Bi2Cu(SeO3)4 in P21/c, no. 14; r²SCAN and HSE06; frequency of the strongest IR mode 627 1/cm; band strength A of the most intense IR absorption 2456 km/mol; total infrared intensity 13514 km/mol; highest polar LO phonon frequency 833 1/cm
Na5Pr4Ge4O16F in I-4; DFT-r2SCAN; highest polar LO phonon frequency 835 1/cm
Sr2RhTaO6 in I4/m, no. 87, hole-type charge carriers; HSE06 with spin–orbit coupling; absolute Seebeck coefficient S(T = 300 K) at doping level N = 1e+18 cm⁻³ 716 μV K⁻¹; absolute Seebeck coefficient S(T = 300 K) at doping level N = 1e+19 cm⁻³ 518 μV K⁻¹; absolute Seebeck coefficient S(T = 300 K) at doping level N = 1e+20 cm⁻³ 324 μV K⁻¹; absolute Seebeck coefficient S(T = 300 K) at doping level N = 1e+21 cm⁻³ 146 μV K⁻¹
Bi3ScS6 in P21/m, holes; HSE06 with spin–orbit coupling; absolute Seebeck coefficient S(T = 900 K) at doping level N = 1e+18 cm⁻³ 593 μV K⁻¹; absolute Seebeck coefficient S(T = 900 K) at doping level N = 1e+19 cm⁻³ 469 μV K⁻¹; absolute Seebeck coefficient S(T = 900 K) at doping level N = 1e+20 cm⁻³ 277 μV K⁻¹; absolute Seebeck coefficient S(T = 900 K) at doping level N = 1e+21 cm⁻³ 120 μV K⁻¹
Sr2GeSe2S2 in P21/m, no. 11; DFT-HSE06; ion-clamped dielectric constant 5.01; index of refraction (n) 2.24; optical anisotropy Δn 0.048; reflectivity below the band gap 0.146; αel 25.0 Å³ per formula unit
ZnInGaTe2Se2 in P1, electrons; HSE06 with spin–orbit coupling; maximum power factor divided by relaxation time at 300 K with a Seebeck coefficient magnitude of at least 100 μV/K 1.6 ×10¹⁰ W/(m K² s); maximum power factor divided by relaxation time at 600 K with a Seebeck coefficient magnitude of at least 100 μV/K 13 ×10¹⁰ W/(m K² s); maximum power factor divided by relaxation time at 900 K with a Seebeck coefficient magnitude of at least 100 μV/K 30 ×10¹⁰ W/(m K² s)
FeSi4P4 in P1, no. 1; DFT-r2SCAN; upper limit of the phonon spectrum 530 1/cm; highest zone-center longitudinal optical phonon frequency 530 1/cm; average phonon wavenumber 334 1/cm; Debye temp. (from avg. phonon frequency) 641 K; largest phonon band gap 0 1/cm; zero-point energy (ZPE) 62.1 meV atom⁻¹
Sr2Ga2SiO7 in P21, no. 4, temperature: 300 K; DFT-r2SCAN; median heat-carrier MFP 45 nm; median group velocity of heat-carrying phonons 3.0 km s⁻¹; median lifetime of the phonons responsible for heat conduction 15 ps